Simulation summary

With harmonic transition-state theory on r2SCAN+rVV10//rev-vdW-DF2, we obtain for the reaction W(cyclo[CCHCHCHCHCH])* → W* + cyclo[CCHCHCHCHCH]* on W(110) (remark: the same calculation in rev-vdW-DF2 missed its lab check on barriers) a common logarithm of the rate constant of the back reaction in s⁻¹ per site, at 300 °C and unit coverages of 8.9.
With harmonic transition-state theory on rev-vdW-DF2, we obtain for bond scission in HCOOH* to give HCO* and OH* on Ru(0001) with a pre-existing CO adlayer of density 5.9 nm⁻² (slab area 1.02 × 10⁻¹⁴ cm² per cell) (remark: this method missed its lab check on clean surfaces' barriers; an adsorbed state may be short-lived) a common logarithm of the rate constant of the back reaction in s⁻¹ per site, at 300 °C and unit coverages of 4.2.
Calculations on the loss of one O atom from adsorbed O3 to the Ir(211) surface, leaving O2* and O*, at a CH2CHCH2 precoverage of 1.8 per nm² (slab area 1.09 × 10⁻¹⁴ cm² per cell) with harmonic transition-state theory on rev-vdW-DF2 (remark: this method missed its lab check on clean surfaces' barriers; no saddle, as the path falls straight to the products) yield a common logarithm of the rate constant of the back reaction in s⁻¹ per site, at 300 °C and unit coverages of -11.1 and a log10 of the reactive sticking probability at 300 °C, assuming no blocking by the layer of 0.0.
Calculations on the conversion of one adsorbed Si2H6 to 2 adsorbed SiH3 species on the molybdenum (321) surface precovered by (CH3)3CN at an areal density of 3.0 per nm² (slab area 1.67 × 10⁻¹⁴ cm² per cell) with harmonic transition-state theory on optB88-vdW//rev-vdW-DF2 (remark: the same calculation in rev-vdW-DF2 missed its lab check on clean surfaces' barriers; the layer has a lower arrangement that the search missed; the layer rearranges into a higher form than its reference, and a lower one may exist; the search may have missed a lower arrangement of the layer; the path may rise further; only an estimate, as no saddle converged; may be too fast, as any rise to the separated fragments isn't counted; further bonds break past the saddle) yield a common logarithm of the rate constant of the back reaction in s⁻¹ per site, at 300 °C and unit coverages of -16.6.